First-principles data

[r²SCAN] FeCrV₂ (P4/mmm, tetragonal): ε2 at 0.5 eV excluding the intraband (Drude) term = 35, ε2 at 0.75 eV excluding the intraband (Drude) term = 34, ε2 at 1 eV excluding the intraband (Drude) term = 36, ε2 at 1.25 eV excluding the intraband (Drude) term = 29, ε2 at 1.5 eV excluding the intraband (Drude) term = 28, ε2 at 2 eV excluding the intraband (Drude) term = 25
[r²SCAN] LaMgPd4Ga2 (R-3m): Bader volume averaged over La sites = 22.4 Å³, Bader volume averaged over Mg sites = 5.1 Å³, Bader volume averaged over Pd sites = 21.3 Å³, Bader volume averaged over Ga sites = 15.0 Å³
[r2SCAN+rVV10] C₁₄H₁₂O₆S₃ (C2/c, monoclinic): electron effective mass along [010] = 1.5 m_0, electron effective mass me* at 2° from c = 2.2 m_0, mn* at 2° to the bc-plane normal = 41 m_0
[r²SCAN] K3TiO3(NH2) (P-1): convex hull distance ΔE_hull = 20 meV per atom, cohesion energy = 4.26 eV atom⁻¹, crystal density = 2.48 g/cm3